amorphous InGaZnO4 of low density (5.24 g/cm³), O atom (bonded to 1 In and 2 Ga; to 2 In and 2 Ga without the defect; 3.15 Å from the defect) at an O vacancy (charge +2; the missing O was bonded to 2 In and 2 Zn; nearest metals Zn at 2.3 Å, In at 2.5 Å, Zn at 3.1 Å, Ga at 3.3 Å and In at 3.3 Å) / r2SCAN (remark: such values missed their lab check; a learned potential made the glass) / quadrupole coupling C_Q of ¹⁷O: 3.08 MHz / field-gradient asymmetry η: 0.76